DFT results

Crystal, Case, Method, Remark, Hf 4f7/2 relative binding energy (substrate line set to zero) [eV]
"bare, unpassivated (001) surface of the monoclinic polymorph of HfO2", "surface Hf atom (bonded to 4 O, and to O of the adsorbate; 0.8 Å below the adsorbate-free surface's top heavy atom) beside intact adsorbed CO, θ = 0.95 nm⁻²", HSE06 ΔSCF on r2SCAN+rVV10 geometries, "its lab check passed, but had no case like this; the surface is metastable, as it has a lower form; a bond of the surface opens; less sure for a transition metal in a compound", 0.10